r2SCAN meta-GGA run on La3Ga (space group P4/mmm) finished: E_f = -0.3 eV per atom